First-principles data

## WCrO6 (Pm)
PET-OMAD-S+D3(BJ) (machine-learned potential) results
softest optical mode frequency at q = 0 (negative if unstable): 28.86 cm-1